{"compound": "orthorhombic Ag5SbS4 (110) with a hexagonal MnTe (0001) overlayer", "method": "r2SCAN+rVV10", "work of separation [J/m²]": 1.13, "shortest distance across [Å]": 2.50, "interface dipole [eV]": 0.82}
{"compound": "AlNb on amorphous HfO2", "method": "r2SCAN with HSE06 band edges", "remark": "a learned potential made the glass; doubtful", "hole barrier [eV]": 4.227}